Computed values

HSE06 + spin-orbit coupling gives the Se-doped a-Ni0.50Si0.50/Si contact (sample 3, dopant on Si site 1 in plane 1, with 4 Si neighbors) a segregation energy from the bulk of -1.75 eV and a shift of the electron barrier of -0.748 eV.
HSE06 gives Cs migration along the NH–Si⁴⁺–O path (NH replacing O) in amorphous SiO2 (model A, around site 116, Si–O–Si angles of 154° and 141°) a formation energy relative to the atom in crystalline Si of -5.14 eV, an energy change in the hop of 1.34 eV and a migration barrier of 2.75 eV.
RPA (VASP, free layers: 2, layers: 4) gives oxygen on a monolayer of Pt on Cu on Pd(111) a O adsorption energy at 1/4 ML of -0.82 eV and a O adsorption energy from 1/4 to 1/2 ML of -0.04 eV.
HSE06 gives B hopping along O-Si⁴⁺-O in amorphous SiO2 with an oxygen vacancy (around 126: Si-O-Si 162° and 131°) a formation energy relative to the atom in crystalline Si of 2.16 eV, an energy change in the hop of -1.17 eV and a migration barrier of 2.40 eV.